Simulation summary

| Crystal | Space group | Case | Method | Remark | Result |
|---|---|---|---|---|---|
| m-ZrO2 | - | (Al_Zr–Ta_Zr) defect complex, charge +1, spin 1/2, about C1 symmetry, nucleus: Zr with 7 O at 2.04 to 2.31 Å, 2.31 Å from the atom with the most spin | HSE06 | a lower, rearranged state exists | e²qQ/h (⁹¹Zr) -37.2 MHz; η 0.04; spin-up minus spin-down electron count in the atom's Voronoi cell -0.012 electrons; atomic s spin population ρs (PAW sphere) -0.002 electrons; p-orbital spin population in the atom's PAW sphere -0.001 electrons; integrated d spin density inside the atomic PAW sphere -0.008 electrons |
| HfZrO4 | Pc | Mn_Hf center, polar orthorhombic phase, Hf and Zr in alternate (001) planes, charge -1, spin 2, about C1 symmetry, nucleus: Zr with 7 O at 2.04 to 2.25 Å, 3.37 Å from the atom with the most spin | DD-PBE0 on HSE06 geometries | not checked against measurements | e²qQ/h (⁹¹Zr) -22.8 MHz |